1. ordered Ge0.75Si0.25O2 [#10]: PBE unit-cell parameter a 4.419 Å, length of lattice vector b 2.852 Å, length of lattice vector c 8.863 Å, calculated density 5.560 g cm⁻³, mean NN distance 1.854 Å, ∠(a, c) of the conventional cell 90.40 °